## m-HfO2, fluorine-on-oxygen substitution neighboring a niobium-on-hafnium substitution (FO–NbHf), charge +1, spin 1/2, on the O site with 3 Hf at a mean 2.08 Å, about C1 symmetry, nucleus: Nb with 6 O at 1.99 to 2.21 Å and 1 F at 2.22 Å, part of the defect and with the most spin
r²SCAN on HSE06 geometries results
N↑ − N↓ in the atom's Voronoi cell: 0.771 electrons

## 4H-CSi [#186], arsenic-on-silicon substitution neighboring a chlorine-on-carbon substitution (AsSi–ClC), 4H polytype, charge -1, spin 1/2, on the hexagonal site of C and the hexagonal site of Si, about C1 symmetry, nucleus: Si with 4 C at 1.88 to 1.89 Å, 2.66 Å from the atom with the most spin
r²SCAN on HSE06 geometries results
N↑ − N↓ in the atom's Voronoi cell: 0.060 electrons

## monoclinic O2Zr, germanium-on-zirconium substitution neighboring a strontium-on-zirconium substitution (GeZr–SrZr), charge -1, spin 1/2, about C1 symmetry, nucleus: Sr with 7 O at 2.29 to 2.57 Å, part of the defect, 4.45 Å from the atom with the most spin
HSE06 results
remark: this charge is never the stable one
N↑ − N↓ in the atom's Voronoi cell: 0.007 electrons
l = 0 projected spin population in the atom's PAW sphere: 0.003 electrons
p-orbital spin population in the atom's PAW sphere: 0.004 electrons
integrated d spin density inside the atomic PAW sphere: 0.003 electrons
atomic f spin population ρ_f (PAW sphere): 0.001 electrons

## cubic GaP, oxygen-on-phosphorus substitution neighboring a tellurium-on-phosphorus substitution (OP–TeP), charge +1, spin 1/2, about C1 symmetry, nucleus: Ga with 3 P at 2.36 to 2.37 Å, with the most spin
DD-PBE0 on HSE06 geometries results
remark: this charge is never the stable one
N↑ − N↓ in the atom's Voronoi cell: 0.351 electrons

## ordered Hf0.5Zr0.5O2 [#7], tantalum-on-hafnium substitution neighboring an yttrium-on-zirconium substitution (TaHf–YZr), polar orthorhombic phase, Hf and Zr in alternate (001) planes, charge +1, spin 1/2, about C1 symmetry, nucleus: Ta with 7 O at 1.92 to 2.26 Å, part of the defect, 4.84 Å from the atom with the most spin
PBEsol on HSE06 geometries results
remark: a lower, rearranged state exists
N↑ − N↓ in the atom's Voronoi cell: 0.000 electrons

## alpha-quartz SiO2 [P3221], F on O's site next to S on O's site, charge 0, spin 1/2, about C1 symmetry, nucleus: Si with 2 O at 1.62 to 1.64 Å and 1 S at 2.11 Å, with the most spin
PBEsol on HSE06 geometries results
remark: this charge is never the stable one
N↑ − N↓ in the atom's Voronoi cell: 0.562 electrons

## C [Fd-3m], N on C's site next to N on C's site, charge +1, spin 1/2, about D3d symmetry, nucleus: C with 4 C at 1.54 Å, 4.85 Å from the atom with the most spin, mean of 6 alike
r²SCAN on HSE06 geometries results
N↑ − N↓ in the atom's Voronoi cell: 0.002 electrons

## c-Si, substitutional nitrogen atom neighboring a substitutional selenium atom (NSi–SeSi), charge 0, spin 1/2, about C3v symmetry, nucleus: Si with 4 Si at 2.35 to 2.37 Å, 3.75 Å from the atom with the most spin, mean of 6 alike
HSE06 results
remark: the cell is far too small for this state; sensitive to the k-mesh
N↑ − N↓ in the atom's Voronoi cell: 0.011 electrons
l = 0 projected spin population in the atom's PAW sphere: 0.001 electrons
p-orbital spin population in the atom's PAW sphere: 0.001 electrons
integrated d spin density inside the atomic PAW sphere: 0.001 electrons